First-principles data

ordered CdSe<sub>0.5</sub>Te<sub>0.5</sub> in P-4m2, #115 by LDA -> unit-cell parameter a 4.409 Å, c-axis lattice parameter 6.202 Å
ordered W<sub>0.25</sub>Mo<sub>0.75</sub>S<sub>2</sub> in Cm, #8 by PBE+D3(BJ) -> unit-cell parameter a 12.13 Å, lattice parameter b 3.153 Å, c-axis lattice parameter 10.93 Å, volumetric mass density 5.854 g/cm3, mean distance to the closest neighbouring atom 2.400 Å, interaxial angle β in the conventional cell 98.63 degrees
HfSe2, sheet by GGA-PBEsol -> unit-cell parameter a 3.707 Å, mean distance to the closest neighbouring atom 2.654 Å, vertical distance between the top and bottom atoms 3.140 Å, mean separation ⟨d⟩ between selenium and its 3 closest neighbors 2.654 Å
ScGaO<sub>3</sub> (scandium gallium oxide) in R3c, #161 by GGA-PBEsol -> unit-cell parameter a 5.166 Å, c-axis lattice parameter 13.72 Å